[DFT (PBEsol)] ordered AlP0.8As0.2 in I-4 (remark: doubtful): average electron effective mass = 0.31 mₑ
[HSEsol] ordered Mo0.5W0.5Te2 in P-6m2: calculated smallest direct gap = 1.228 eV
[DFT (r2SCAN)] MgB2C2 in Pnnm: unit-cell edge length a = 4.617 Å, unit-cell edge length b = 7.183 Å, c-axis lattice parameter = 2.766 Å, ρ_calc = 2.533 g/cc, nearest-neighbor distance averaged over all atoms = 1.720 Å
[GW (G₀W₀@PBE)] ordered GeS0.5Se0.25Te0.25 in Pm, ε_biax = +2% in the (001) plane: calculated smallest direct gap = 1.146 eV
[DFT (PBE)] In3Ga3AlSb7 in R3m: ΔEf = -0.13 eV atom⁻¹
[PBE+D3(BJ)] HfSSe in P3m1, +6.75% [1-100]/[0001] shear strain (remark: without LO-TO splitting): highest Γ-point phonon frequency = 306 cm^-1
[DFT (PBE)] ZrNbMo2N4 in P2/m, ε_biax = -0.75% in the (001) plane: calculated energy gap = 0.00 eV
[MACE-MPA-0 (machine-learned potential)] CTiO4 in F-43m (remark: without LO-TO splitting): highest Γ-point phonon frequency = 1015 cm^-1
[PBE+D3(BJ)] In4SbBi3 in I4mm: calculated energy gap = 0.00 eV
[PET-OMAD-S (machine-learned potential)] Al2PAs in R3m, +1.5% uniaxial strain along [0001]: cell volume per atom = 21.8 Å³/atom
[MEAM (force field)] w-aluminum nitride, +1.2% [0001]/[1-100] shear strain: E_strained − E_unstrained = 0.324 meV atom⁻¹, shearing stress = 0.831 GPa
[PW91] ordered Hf0.25Zr0.75O2 in Pmmm (remark: doubtful): average electron effective mass = 0.80 mₑ